Computed values

We ran DFT-PBE on Mn3Fe3GaBi in P-6m2 (under uniaxial strain of -1% in the [0001] direction) and found that its calculated band gap is 0.0 eV.